Calculated properties

Calculations on the reaction BCl3(g) → BCl2* + Cl* (dissociative adsorption) at the two atoms of one dimer (bare Ge and bare Ge) on otherwise H-covered Ge(001)-2×1 (2.56 nm² cell) with RPBE//r2SCAN+rVV10 (remark: not checked against measurements) yield an E<sub>ads</sub> before reaction (negative = bound) of 0.18 eV and a reaction energy relative to the separated reactants of -0.68 eV.
With rev-vdW-DF2//r2SCAN+rVV10, we obtain for the reaction Y-O-H* + SiH(NMe2)3 → Y-O-SiH(NMe2)2* + HNMe2 (next cycle's ligand exchange; following O-H* + YCp3 → O-Y(C5H5)2* + CpH and then O-Y(C5H5)2* + H2O → O-Y(C5H5)(OH)* + CpH and then O-Y(C5H5)(OH)* + H2O → O-Y(OH)2* + CpH; the grafted Y is bonded to three O and one OH of the surface) on OH-terminated α-cristobalite SiO<sub>2</sub>(101) with 4.9 OH nm⁻² as single silanols (1.63 nm² cell) (remark: not checked against measurements; a surface group had already gained or lost an atom, unlike in the equation; the reference surface relaxed to a lower form; the starting fragment isn't quite the equation's) an adsorption energy E<sub>ads</sub> of the reactant (negative = exothermic) of -1.13 eV, a reaction energy with reactants and products at infinite separation of -0.78 eV, a reaction energy from separated reactants to separated products at the most favorable site found of -1.53 eV, a reaction energy from isolated reactants to adsorbed products (before desorption) of -1.06 eV and a gaseous product desorption energy of 0.28 eV.
Calculations on the ligand transfer F* + AlH(CH3)2 → H* + AlF(CH3)2, which hands H to a top Hf atom (originally bonded to 6 F) on HfF<sub>4</sub> surface with (100) orientation (1.52 nm² cell) with RPBE//r2SCAN+rVV10 (remark: not checked against measurements) yield an E<sub>ads</sub> before reaction (negative = bound) of -0.67 eV, a ΔE (separated reactants → separated products) of 0.47 eV, a reaction energy from the separated reactants to the adsorbed products, before desorption of -0.37 eV and an E<sub>des</sub> of the gaseous product of 0.84 eV.
Calculations on the etch step (*N)3SiF + HF(g) → (*N)2SiF2 + *NH (HF breaking the Si-N back bond, with a neighbouring group of the surface as the proton's relay) on β-Si3N4(10-10) with 4.5 NH2 and 4.5 NH per nm² (1.32 nm² cell) with r2SCAN+rVV10 (remark: not checked against measurements) yield an adsorption energy E<sub>ads</sub> before reaction (negative = exothermic) of -0.95 eV, a reaction energy from separated reactants to product of -0.45 eV and a reaction energy from separated reactants to product at the most favorable site found of -0.69 eV.
With HSE06-D3(BJ)//r2SCAN+rVV10, we obtain for the reaction As(CH3)3(g) → As(CH3)2* + CH3* (dissociative adsorption; As(CH3)2 goes to the As atom and CH3 to the Ga atom) at two bonded surface atoms (bare Ga and bare As) on GaAs(110) surface without adsorbates (1.35 nm² cell) (remark: not checked against measurements) an E<sub>ads</sub> before reaction (negative = bound) of -1.42 eV and a reaction energy relative to the separated reactants of -1.30 eV.
Calculations on the reaction C2H4(g) → C2H4* (addition to dangling bonds; one C atom bonds to each site) at the two atoms of one dimer (bare C and bare C) on diamond(001)-2×1 with H on all other surface sites (1.01 nm² cell) with ωB97M-V//r2SCAN+rVV10 with a CCSD(T) cluster correction (remark: not checked against measurements) yield an E<sub>ads</sub> before reaction (negative = bound) of -0.24 eV and a reaction energy relative to the separated reactants of -3.11 eV.
Calculations on the etch step (*Si)(*SiH)2Si• + CH3F(g) → (*Si)(*SiH)2SiF + CH3(g) (the dangling bond taking F from CH3F) on Si(110) surface with each topmost Si atom bonded to one H atom (1.25 nm² cell) with HSE06-D3(BJ)//r2SCAN+rVV10 (remark: not checked against measurements) yield an adsorption energy E<sub>ads</sub> before reaction (negative = exothermic) of -0.16 eV, a ΔE<sub>rxn</sub> with reactants and products at infinite separation of -0.78 eV, a reaction energy from separated reactants to adsorbed products of -0.92 eV and a desorption energy of the gas-phase product of 0.13 eV.
Calculations on the ligand transfer F* + AlCl2(CH3) → Cl* + AlFCl(CH3), which hands Cl to a top Hf atom (originally bonded to 5 F and 3 O) on fluorinated (-111)-oriented slab of monoclinic HfO<sub>2</sub> with 18.3 × 10¹⁴ fluorine atoms per cm² (1.31 nm² cell) with RPBE//r2SCAN+rVV10 (remark: not checked against measurements; the starting site has a lower form; the surface is metastable, as it has a lower form) yield an E<sub>ads</sub> before reaction (negative = bound) of 0.05 eV and an overall reaction energy for the lowest-energy surface structure found, separated reactants to separated products of 0.33 eV.
With rev-vdW-DF2//r2SCAN+rVV10, we obtain for the reaction O-H* + Sn(tBu)(NMe2)3 → O-Sn(tBu)(NMe2)2* + HNMe2 (first ligand exchange) on hydroxylated α-Al<sub>2</sub>O<sub>3</sub>(0001) surface with 15.3 nm⁻² of bridging OH (1.37 nm² cell) (remark: not checked against measurements) an adsorption energy E<sub>ads</sub> of the reactant (negative = exothermic) of -1.03 eV, a reaction energy from separated reactants to separated products at the most favorable site found of -1.25 eV and a reaction energy from isolated reactants to adsorbed products (before desorption) of -0.21 eV.
Calculations on the reaction SiHCl(g) + H* → SiH2Cl* (insertion in a surface bond) at a surface Si atom on H-covered 3C-SiC(001)-2×1 (1.52 nm² cell) with r2SCAN+rVV10 (remark: not checked against measurements) yield an E<sub>ads</sub> before reaction (negative = bound) of -0.77 eV and a reaction energy relative to the separated reactants of -2.25 eV.
With r2SCAN+rVV10, we obtain for the reaction O-In(NMe2)2* + H2O → O-In(NMe2)(OH)* + HNMe2 (co-reactant's ligand exchange; following O-H* + In(NMe2)3 → O-In(NMe2)2* + HNMe2; the grafted In is bonded to one O and one OH of the surface) on rutile SnO<sub>2</sub>(110), hydroxylated with 4.7 terminal OH/nm² and 4.7 bridging OH/nm² (1.29 nm² cell) (remark: not checked against measurements; sensitive to the slab's thickness; the starting fragment isn't quite the equation's) an E<sub>ads</sub> before reaction (negative = bound) of -1.01 eV, an energy of the separated products relative to the separated reactants of -0.24 eV, a reaction energy at the most stable site found, from separated reactants to separated products of -0.49 eV, a reaction energy from separated reactants to adsorbed products, before desorption of -1.14 eV and a product desorption energy of 0.90 eV.
With r2SCAN+rVV10, we obtain for the reaction Ga(CH3)3(g) + H* → Ga(CH3)2* + CH4(g) (exchange with a surface group; the two bonds swap partners) at a surface Sn atom next to Ge on Ge(001)-(2×1):H (2.56 nm² cell) (remark: not checked against measurements) an E<sub>ads</sub> before reaction (negative = bound) of -0.56 eV, an energy of the separated products relative to the separated reactants of -1.28 eV, a reaction energy from separated reactants to adsorbed products, before desorption of -1.43 eV and a product desorption energy of 0.15 eV.
Calculations on the etch step (*N)(*O)2Si(NH2) + HF(g) → (*N)(*O)SiF(NH2) + *OH (HF breaking the Si-O back bond, with a neighbouring group of the surface as the proton's relay) on amorphous Si2N2O with 1.7 NH2, 3.4 OH and 3.4 NH per nm² (at the Si that starts bonded to O at 1.63, O at 1.64, N at 1.71 and N at 1.72 Å, whose 1.63 Å bond breaks, 1.18 nm² cell) with HSE06-D3(BJ)//r2SCAN+rVV10 (remark: not checked against measurements; one patch of a glass that a learned potential made; one site of one small amorphous model; the surface is metastable, as it has a lower form) yield an adsorption energy E<sub>ads</sub> before reaction (negative = exothermic) of -0.92 eV and a reaction energy from separated reactants to product at the most favorable site found of -0.61 eV.
With RPBE//r2SCAN+rVV10, we obtain for the etch step CH3F(g) → CH3 (on 1 O) + F (on 1 Ti), with the surface's Ti-O parted (CH3F breaking its C-F bond) on bare anatase TiO2(001) (1.28 nm² cell) (remark: not checked against measurements; the surface is metastable, as it has a lower form) an E<sub>ads</sub> before reaction (negative = bound) of -0.21 eV and a reaction energy from the separated reactants to the product of -1.95 eV.
Calculations on the ligand transfer F* + Zn(C2H5)2 → C2H5* + ZnF(C2H5), which hands C2H5 to a top Zr atom (originally bonded to 5 F and 3 O) on fluorinated (-111)-oriented slab of monoclinic ZrO<sub>2</sub> with 18.0 × 10¹⁴ fluorine atoms per cm² (1.33 nm² cell) with rev-vdW-DF2//r2SCAN+rVV10 (remark: not checked against measurements; the starting site has a lower form; the surface is metastable, as it has a lower form) yield an E<sub>ads</sub> before reaction (negative = bound) of -0.40 eV, a ΔE (separated reactants → separated products) of 0.99 eV, a reaction energy from the separated reactants to the adsorbed products, before desorption of 0.23 eV and an E<sub>des</sub> of the gaseous product of 0.76 eV.